Computed values

With BEEF-vdW on rescaled rev-vdW-DF2 geometries, we obtain for B in place of one Rh atom 4.3 Å below the Rh(111) surface (B relaxes off the site) (remark: the same calculation in rev-vdW-DF2 missed its lab check on pure metals) a substitution energy (B taken from gaseous BH3 minus 3/2 H2, Rh returned to solid Rh) of 0.34 eV.

Calculations on a C atom (bonded to O and Ru, and to 3 Ru of the surface; one of 3 alike) of intact adsorbed tricarbonyl(2,3-dimethylbutadiene)ruthenium on Ru(0001)-(2×2) with 0.25 ML of O in hcp sites (coverage 0.99 per nm²) with PBEsol ΔSCF on r2SCAN+rVV10 geometries (remark: its lab check passed, but had no case like this; at best metastable, as a reacted form is lower) yield a core-level C 1s binding energy (from the Fermi level, calibrated to one measured line) of 285.65 eV.

Calculations on a surface O atom (bonded to H, and to C of the adsorbate; accepting an H bond from O, donating an H bond to O; 0.8 Å above the adsorbate-free surface's top heavy atom) beside reacted C2F4 (turned into C2HF4O (with OH from the slab, on Si)) on α-cristobalite SiO2(101) with 4.9 single silanols per nm² (coverage 0.61 per nm²) with HSE06 ΔSCF on r2SCAN+rVV10 geometries (remark: its lab check passed, but had no case like this; other products may be lower) yield a core-level O 1s binding energy (from the vacuum level of the adsorbate-free surface, calibrated to one measured line) of 539.38 eV and a core-level O 1s binding-energy shift (relative to the substrate's own line) of 1.43 eV.

With r²SCAN, we obtain for an O atom (bonded to 4 In; 2.84 Å from the defect) at interstitial H (charge -1; as H on metal; nearest metals In at 2.0 Å, In at 2.0 Å, In at 2.8 Å, In at 2.9 Å and In at 3.0 Å) in amorphous In-Ga-Zn-O (In:Ga:Zn = 3:1:1) (remark: such values missed their lab check; a learned potential made the glass; usually not the lowest form at this charge; includes a lasting rearrangement of the glass) a quadrupole coupling C_Q of ¹⁷O of 2.32 MHz and a field-gradient asymmetry η of 0.87.

With r2SCAN on r2SCAN+rVV10 geometries, we obtain for a surface Si atom (bonded to H and 2 Si, and to C of the adsorbate; 0.1 Å above the adsorbate-free surface's top heavy atom) beside reacted acetic acid (inserted into a surface Si-Si bond) on H/Si(100)-(2×1) (1 ML, one H per dimer atom) (coverage 0.85 per nm²) (remark: other products may be lower) a Bader charge of Si (ground state) of 1.25 e and a Bader charge of Si (with the core hole, counting its charge) of -0.05 e.

Calculations on a Zn atom (bonded to 5 O; 3.90 Å from the defect) at an O vacancy holding one H (charge -1; as H on metal; the missing O was bonded to 1 Ga and 3 Zn; nearest metals Zn at 2.0 Å, Ga at 2.2 Å, Zn at 2.5 Å, Zn at 2.5 Å and Zn at 2.7 Å) in amorphous InGaZnO4 of low density (5.53 g/cm³) with r²SCAN (remark: such values missed their lab check; a learned potential made the glass; it may ionize in a larger cell; metals trap two of the electrons, and in HSE06 such forms are almost never as stable as charge +1) yield a quadrupole coupling C_Q of ⁶⁷Zn of -27.1 MHz and a field-gradient asymmetry η of 0.70.

With r2SCAN+rVV10, we obtain for a slab model of the tetragonal ZrO2 (101) surface (P42/nmc, free-standing, 5 cation layers) (indexed on a 3.6 × 3.6 × 5.2 Å cell, with 3 H2O taken up on each face per 45 Å² cell) (remark: not checked against measurements) a mean cation Bader charge in cation layer 1 (counted from the surface, mean of both faces) of 2.68 e, a mean cation Bader charge in cation layer 2 (counted from the surface, mean of both faces) of 2.69 e and a mean cation Bader charge in cation layer 3 (counted from the surface, mean of both faces) of 2.69 e.

Calculations on a Pca2_1 HfO2 (001) slab in vacuum (12 cation layers) (polar axis c, bare, faces named by its polarization as cut) with r2SCAN+rVV10 (remark: this method missed its lab check; the film left that phase as it relaxed, and what it became depends on the search; the phase may yet survive in DFT; a lower form may have been missed) yield a change from the bulk in the spacing between cation layers 7 and 8 (counted from the polarization's positive face) of 3.3 %, a change from the bulk in the spacing between cation layers 8 and 9 (counted from the polarization's positive face) of 3.7 %, a change from the bulk in the spacing between cation layers 9 and 10 (counted from the polarization's positive face) of 4.4 %, a change from the bulk in the spacing between cation layers 10 and 11 (counted from the polarization's positive face) of 4.2 % and a change from the bulk in the spacing between cation layers 11 and 12 (counted from the polarization's positive face) of 8.4 %.

With B2GP-PLYP-D3(BJ)//ωB97X-D3(BJ), we obtain for the gas-phase ion-pair formation e⁻ + CH2NHMe → CH3NHCH⁺ + H⁻ + e⁻ (parent molecule: methylaminomethyl radical) (remark: not checked against measurements) a thermochemical threshold energy at 0 K of 10.22 eV.

With rev-vdW-DF2, we obtain for an ordered monolayer of the carboxylic acid C13H26O2 (R-COOH → RCOO* + ½ H2, R = dodecyl) on pristine (100) facet of Cu (3.94 molecules per nm², 1 per cell) (remark: this kind of calculation missed its lab check) a monolayer thickness (from the uncoated surface's top atom to the molecules', not counting H) of 12.6 Å.

Calculations on the gas-phase reaction [ZnH(NEtMe)]2 → 2 ZnH(NEtMe) with a collision-limit estimate on ωB97M(2)//PBE0-D3(BJ) (remark: not checked against measurements) yield a log10 of an upper bound on the high-pressure rate constant in s⁻¹ (200 °C) of 3.8, a log10 of an upper bound on the high-pressure rate constant in s⁻¹ (300 °C) of 6.6 and a log10 of an upper bound on the high-pressure rate constant in s⁻¹ (400 °C) of 8.5.

Calculations on Mo(111) with one Mo atom 0.7 Å below the surface replaced by W with BEEF-vdW on rescaled rev-vdW-DF2 geometries (remark: the same calculation in rev-vdW-DF2 missed its lab check on pure metals) yield a substitution energy (W taken from solid W, Mo returned to solid Mo) of 0.13 eV and a segregation energy (from the like site 5.2 Å deep, negative if this site is favored) of 0.11 eV.